Calculated properties

With r2SCAN+rVV10, we obtain for an M-phase (P21/c) Hf0.5Zr0.5O2 (-101) film with 8 layers of metal ions and vacuum on both sides (cations ordered in alternating Hf and Zr planes, 1 NH3 per surface, in-plane cell area 35 Å²) (remark: not checked against measurements) an interlayer relaxation between cation layers 1 and 2 relative to the bulk (numbered from the surface, averaged over both faces) of -6.6 %, an interlayer relaxation between cation layers 2 and 3 relative to the bulk (numbered from the surface, averaged over both faces) of 0.6 %, an interlayer relaxation between cation layers 3 and 4 relative to the bulk (numbered from the surface, averaged over both faces) of 0.7 % and an interlayer relaxation between cation layers 4 and 5 relative to the bulk (numbered from the surface, averaged over both faces) of -0.9 %.
With r2SCAN+rVV10, we obtain for a substrate-free ultrathin HfO2 film (polar orthorhombic Pmn21 parent phase, (110) orientation, 4 cation layers) (indices defined for lattice constants 3.4, 5.1, 3.8 Å, nothing adsorbed) (remark: this method missed its lab check) an interlayer relaxation between cation layers 1 and 2 relative to the bulk (numbered from the surface, averaged over both faces) of -1.2 % and an interlayer relaxation between cation layers 2 and 3 relative to the bulk (numbered from the surface, averaged over both faces) of 0.3 %.